First-principles data

According to r²SCAN, LuLaSbTe (R3m) has a phonon-induced electrical resistivity parallel to the basal plane at room temperature of 22.97 μΩ·cm, a phonon-limited resistivity along the c axis at room temperature of 21.39 μΩ·cm, an electron-phonon coupling constant λ of 0.261 and a mean free path of electrons at room temperature of 9.428 nm.
At the r²SCAN level, GaCu2AgS4 (I-42m) shows a phonon-induced electrical resistivity parallel to the basal plane at room temperature of 44.85 μΩ·cm, a phonon-limited resistivity along the c axis at room temperature of 49.26 μΩ·cm, an electron-phonon coupling constant λ of 0.400 and a mean free path of electrons at room temperature of 4.628 nm.
According to r²SCAN, SnPtSc (P63mc) has a phonon-induced electrical resistivity parallel to the basal plane at room temperature of 37.77 μΩ·cm, a phonon-limited resistivity along the c axis at room temperature of 35.34 μΩ·cm, an electron-phonon coupling constant λ of 0.583 and a mean free path of electrons at room temperature of 4.654 nm.
According to r²SCAN, Hf3TaN4 (P-6m2) has a phonon-induced electrical resistivity parallel to the basal plane at room temperature of 103.7 μΩ·cm, a phonon-limited resistivity along the c axis at room temperature of 17.12 μΩ·cm, an electron-phonon coupling constant λ of 0.619 and a mean free path of electrons at room temperature of 4.468 nm.
At the GGA-PBEsol level, Ir3Ta (P63/mmc) shows a phonon-induced electrical resistivity parallel to the basal plane at room temperature of 10.11 μΩ·cm, a phonon-limited resistivity along the c axis at room temperature of 7.271 μΩ·cm, an electron-phonon coupling constant λ of 0.206 and a mean free path of electrons at room temperature of 17.33 nm.
At the r²SCAN level, InZrHf (I4mm) shows a phonon-induced electrical resistivity parallel to the basal plane at room temperature of 38.54 μΩ·cm, a phonon-limited resistivity along the c axis at room temperature of 64.97 μΩ·cm, an electron-phonon coupling constant λ of 0.762 and a mean free path of electrons at room temperature of 2.798 nm.
According to GGA-PBEsol, ordered Zr0.5Ti0.5N (R-3m) has a phonon-induced electrical resistivity parallel to the basal plane at room temperature of 15.84 μΩ·cm, a phonon-limited resistivity along the c axis at room temperature of 14.61 μΩ·cm, an electron-phonon coupling constant λ of 0.695 and a mean free path of electrons at room temperature of 4.585 nm.
According to r²SCAN, GaCuNiLa (R3m) has a phonon-induced electrical resistivity parallel to the basal plane at room temperature of 24.45 μΩ·cm, a phonon-limited resistivity along the c axis at room temperature of 85.91 μΩ·cm, an electron-phonon coupling constant λ of 0.552 and a mean free path of electrons at room temperature of 4.509 nm.
At the r²SCAN level, AlTa3B8 (P6/mmm) shows a phonon-induced electrical resistivity parallel to the basal plane at room temperature of 13.69 μΩ·cm, a phonon-limited resistivity along the c axis at room temperature of 22.19 μΩ·cm, an electron-phonon coupling constant λ of 0.598 and a mean free path of electrons at room temperature of 7.801 nm.
According to r²SCAN, CuAgBaSi (R3m) has a phonon-induced electrical resistivity parallel to the basal plane at room temperature of 19.80 μΩ·cm, a phonon-limited resistivity along the c axis at room temperature of 64.00 μΩ·cm, an electron-phonon coupling constant λ of 0.439 and a mean free path of electrons at room temperature of 7.497 nm.
According to r²SCAN, LaYH4 (P4/nmm) (2 + 2 superlattice) has a phonon-induced electrical resistivity parallel to the basal plane at room temperature of 20.81 μΩ·cm, a phonon-limited resistivity along the c axis at room temperature of 26.77 μΩ·cm, an electron-phonon coupling constant λ of 0.304 and a mean free path of electrons at room temperature of 7.895 nm.
At the r²SCAN level, YLaSeS (R3m) shows a phonon-induced electrical resistivity parallel to the basal plane at room temperature of 26.67 μΩ·cm, a phonon-limited resistivity along the c axis at room temperature of 73.57 μΩ·cm, an electron-phonon coupling constant λ of 0.348 and a mean free path of electrons at room temperature of 7.153 nm.
At the r²SCAN level, Al2AuPt3Y2 (P3m1) shows a phonon-induced electrical resistivity parallel to the basal plane at room temperature of 17.21 μΩ·cm, a phonon-limited resistivity along the c axis at room temperature of 46.31 μΩ·cm, an electron-phonon coupling constant λ of 0.397 and a mean free path of electrons at room temperature of 7.043 nm.
At the r²SCAN level, BaPd2Cu3 (P6/mmm) shows a phonon-induced electrical resistivity parallel to the basal plane at room temperature of 11.31 μΩ·cm, a phonon-limited resistivity along the c axis at room temperature of 10.66 μΩ·cm, an electron-phonon coupling constant λ of 0.227 and a mean free path of electrons at room temperature of 15.18 nm.
According to r²SCAN, InLaAg2Si (I4mm) has a phonon-induced electrical resistivity parallel to the basal plane at room temperature of 22.29 μΩ·cm, a phonon-limited resistivity along the c axis at room temperature of 15.73 μΩ·cm, an electron-phonon coupling constant λ of 0.358 and a mean free path of electrons at room temperature of 9.626 nm.
According to r²SCAN, In4Ni2Y (I4/mmm) (remark: doubtful) has a phonon-induced electrical resistivity parallel to the basal plane at room temperature of 60.41 μΩ·cm.
At the r²SCAN level, ZrV2B6 (P6/mmm) shows a phonon-induced electrical resistivity parallel to the basal plane at room temperature of 12.80 μΩ·cm, a phonon-limited resistivity along the c axis at room temperature of 11.26 μΩ·cm, an electron-phonon coupling constant λ of 0.335 and a mean free path of electrons at room temperature of 8.613 nm.
In the lab, unstrained Pd (Fm-3m) shows a resistivity of 11 μΩ cm (293 K). In the lab, unstrained Pd (fcc, Fm-3m) shows a resistivity of 10.2 μΩ cm (298 K). According to r²SCAN, Pd (Fm-3m) (+1.5% (111) biaxial strain) has a phonon-induced electrical resistivity parallel to the basal plane at room temperature of 10.33 μΩ·cm, a phonon-limited resistivity along the c axis at room temperature of 9.573 μΩ·cm, an electron-phonon coupling constant λ of 0.424 and a mean free path of electrons at room temperature of 7.346 nm.
According to r²SCAN, VNbCSn (P-3m1) has a phonon-induced electrical resistivity parallel to the basal plane at room temperature of 20.41 μΩ·cm, a phonon-limited resistivity along the c axis at room temperature of 51.02 μΩ·cm, an electron-phonon coupling constant λ of 0.516 and a mean free path of electrons at room temperature of 4.874 nm.
At the r²SCAN level, Al2GaZnIn (I4mm) shows a phonon-induced electrical resistivity parallel to the basal plane at room temperature of 11.36 μΩ·cm, a phonon-limited resistivity along the c axis at room temperature of 20.53 μΩ·cm, an electron-phonon coupling constant λ of 0.648 and a mean free path of electrons at room temperature of 8.864 nm.
According to GGA-PBEsol, VP (P-6m2) has a phonon-induced electrical resistivity parallel to the basal plane at room temperature of 35.15 μΩ·cm, a phonon-limited resistivity along the c axis at room temperature of 14.10 μΩ·cm, an electron-phonon coupling constant λ of 0.158 and a mean free path of electrons at room temperature of 13.62 nm.
According to GGA-PBEsol, Nb3Mo3Al2 (R32) (on the lattice of W3Mo3Al2) has a phonon-induced electrical resistivity parallel to the basal plane at room temperature of 73.92 μΩ·cm, a phonon-limited resistivity along the c axis at room temperature of 74.87 μΩ·cm, an electron-phonon coupling constant λ of 0.712 and a mean free path of electrons at room temperature of 1.919 nm.
According to r²SCAN, Nb2AlSb3 (P-4m2) (remark: doubtful) has a phonon-induced electrical resistivity parallel to the basal plane at room temperature of 35.14 μΩ·cm, a phonon-limited resistivity along the c axis at room temperature of 64.29 μΩ·cm, an electron-phonon coupling constant λ of 0.115 and a mean free path of electrons at room temperature of 15.45 nm.
According to r²SCAN, Ti2AuC (R-3m) has a phonon-induced electrical resistivity parallel to the basal plane at room temperature of 30.03 μΩ·cm, a phonon-limited resistivity along the c axis at room temperature of 67.55 μΩ·cm, an electron-phonon coupling constant λ of 0.452 and a mean free path of electrons at room temperature of 4.084 nm.